Calculated properties

| Crystal | Space group | System | Functional | Result |
|---|---|---|---|---|
| gas-phase protolysis Ru(CH2CHCH2)2(cod) + CH3OH → Ru(CH2CHCH2)(CH3O)(cod) + CH3CHCH2 | - | cod: 1,5-cyclooctadiene | ωB97X-D3(BJ) | Ru-O distance (new bond, first product) 2.05 angstrom; Ru–O Mayer bond order in the first product (new bond) 0.66; net atomic charge of Ru in the first product by Hirshfeld partitioning 0.43 e; length of the new hydrogen–carbon bond in the second reaction product 1.10 angstrom; Mayer bond order between the newly bonded H and C atoms in the second product 0.96 |
| gas-phase protolysis Ru(acac)2(CO)2 + HCOOH → Ru(HCOO)(acac)(CO)2 + Hacac | - | Hacac: acetylacetone (enol), acac: acetylacetonate | ωB97X-D3(BJ) | length of the reacting Ru–O bond in the first reactant 2.05 angstrom; BO_Mayer(Ru–O) of the reacting bond in reactant 1 0.96; atomic charge of Ru in the first reactant from Hirshfeld population analysis 0.45 e; second reactant's reacting H–O bond length 0.97 angstrom; H–O Mayer bond order in the second reactant (reacting bond) 0.95 |
| Ir | Fm-3m | Ru-O pair (Ru on Ir's site and O off-centre on a vacant Ir site), 108-site supercell | r²SCAN | pair separation r(Ru–O) for the most stable structure identified 1.97 angstrom |